We ran PET-OMat-S (machine-learned potential) on ScLu4LiS8 (F-43m, cubic) and found that its VRH shear modulus G is 19.14 GPa, its VRH Young's modulus is 51.71 GPa, its elastic constant C11 is 76.45 GPa, its elastic constant C12 is 48.54 GPa and its elastic constant C44 is 23.65 GPa. We ran PBEsol on rocksalt indium nitride (Fm-3m, cubic) and found that its VRH shear modulus G is 104.8 GPa, its VRH Young's modulus is 263.2 GPa, its energy relative to wurtzite is 163.5 meV per atom, its Poisson's ratio (Voigt–Reuss–Hill average) is 0.255, its polycrystalline P-wave velocity is 6.123 km s⁻¹ and its S-wave velocity of the polycrystalline material is 3.510 km s⁻¹. When TaNb2CN2 (P3m1, trigonal) is calculated with MACE-MPA-0 (machine-learned potential), the VRH shear modulus G is 127.5 GPa, the VRH Young's modulus is 339.8 GPa, the elastic constant C11 is 550.5 GPa, the elastic constant C12 is 246.2 GPa, the elastic constant C13 is 201.6 GPa and the elastic constant C33 is 653.6 GPa. We ran SevenNet-0 (machine-learned potential) on ordered Si0.5Sn0.5 (Imm2, orthorhombic) and found that its VRH shear modulus G is 16.81 GPa, its VRH Young's modulus is 45.73 GPa, its Poisson's ratio (Voigt–Reuss–Hill average) is 0.360, its empirical Vickers hardness estimate is 2.539 GPa, its polycrystalline P-wave velocity is 4.148 km s⁻¹ and its S-wave velocity of the polycrystalline material is 1.940 km s⁻¹. When NbRuO4 (Cmmm, orthorhombic) is calculated with MACE-MPA-0 (machine-learned potential), the VRH shear modulus G is 58.80 GPa, the VRH Young's modulus is 160.9 GPa, the Poisson's ratio (Voigt–Reuss–Hill average) is 0.368, the polycrystalline P-wave velocity is 6.783 km s⁻¹, the S-wave velocity of the polycrystalline material is 3.099 km s⁻¹ and the θ_D^el is 458.6 K. When MgSnSeTe (P3m1, trigonal) is calculated with PET-MAD-S 1.6 (machine-learned potential), the VRH shear modulus G is 5.23 GPa, the VRH Young's modulus is 14.85 GPa, the elastic constant C11 is 49.36 GPa, the elastic constant C12 is 47.32 GPa, the elastic constant C13 is 16.34 GPa and the elastic constant C33 is 34.45 GPa. We ran PBE on RbCsGeI6 (F-43m, cubic) (remark: doubtful) and found that its VRH shear modulus G is 2.76 GPa, its VRH Young's modulus is 7.49 GPa, its elastic constant C11 is 9.96 GPa, its elastic constant C12 is 8.08 GPa, its elastic constant C44 is 5.45 GPa and its Poisson's ratio (Voigt–Reuss–Hill average) is 0.356. We ran PET-OMat-S (machine-learned potential) on HfFeCo3Ni3 (P4mm) and found that its VRH shear modulus G is 79.06 GPa, its VRH Young's modulus is 205.8 GPa, its elastic constant C11 is 243.1 GPa, its elastic constant C12 is 130.5 GPa, its elastic constant C13 is 145.6 GPa and its elastic constant C33 is 228.4 GPa.